Simulation summary

dizirconium carbide (P$\bar{3}$m1, no. 164), neutral vacancy on the carbon sublattice (V$_{C}$), 27-atom cell, C-rich; PBEsol; formation energy E$_{f}$ 2.60 eV
Al$_{5}$GaSb$_{6}$ (Pmm2, no. 25), neutral gallium-on-antimony antisite (Ga$_{Sb}$) (site 1 of 4), 48-atom cell, from the pure elements; r²SCAN+D3(BJ) (remark: doubtful); formation energy E$_{f}$ 2.17 eV
Ba2Pd4GaSb3 (P-4m2), neutral Sb vacancy (4-fold site), 30-atom cell, from the pure elements; PBEsol; formation energy E$_{f}$ 2.48 eV
InTi$_{3}$N (Cmmm, no. 65), neutral nitrogen self-interstitial (N$_{i}$), 30-atom cell, from the pure elements; BEEF-vdW (remark: doubtful: it includes the strain energy of another functional's geometry); formation energy E$_{f}$ -1.12 eV
Zn$_{4}$CdMgS$_{6}$ (P3m1, no. 156), neutral vacancy on the sulfur sublattice (V$_{S}$) (site 4 of 6), 36-atom cell, from the pure elements; BLYP (remark: doubtful: it includes the strain energy of another functional's geometry); formation energy E$_{f}$ 3.94 eV
GaPt$_{9}$Hf$_{2}$ (P4/mmm, no. 123), neutral gallium-on-platinum antisite (Ga$_{Pt}$) (site 3 of 4), 24-atom cell, from the pure elements; r²SCAN+D3(BJ)-ATM; formation energy E$_{f}$ 1.26 eV
Ga$_{3}$Cu$_{4}$AgY$_{2}$ (P$\bar{4}$m2, no. 115), neutral vacancy on the yttrium sublattice (V$_{Y}$), 30-atom cell, from the pure elements; r2SCAN; formation energy E$_{f}$ 4.05 eV
Al$_{3}$Ga$_{4}$Sb$_{7}$ (R3, no. 146), neutral aluminum-on-antimony antisite (Al$_{Sb}$) (next to 1 Al and 3 Ga), 28-atom cell, from the pure elements; LDA (remark: doubtful: it includes the strain energy of another functional's geometry); formation energy E$_{f}$ 1.94 eV